DFT results

When HgPtO2 in C2/m is calculated with PET-MAD, harmonic (on a structure that the potential relaxed and DFT didn't), the lowest zone-center optical phonon frequency (MLIP, imaginary shown as negative) is 79 1/cm, the ω$_{max}$(Γ) (MLIP, no LO-TO splitting) is 603 1/cm, the lowest cell-doubling zone-boundary phonon frequency (MLIP, imaginary modes shown as negative) is 27 1/cm, the wavenumber of the largest imaginary mode from a machine-learned force field (written as negative, 0 if absent) is 0 1/cm, the maximum phonon frequency (machine-learning potential) is 635 1/cm and the mean phonon frequency ⟨ω⟩ (MLIP) is 295 1/cm.